the hcp-Ru (21-31) twin boundary (solute: Mn) (sitting substitutionally on Ru positions, solute excess counted as 1.07 solute atoms per nm²) was studied in r2SCAN, where its minimum Mn–Ru separation equals 2.37 angstrom, its net Bader charge of the Mn solute atom equals 0.67 e, its expansion normal to the boundary relative to the clean boundary equals -0.01 angstrom and its manganese solute magnetic moment equals 3.11 μ_B.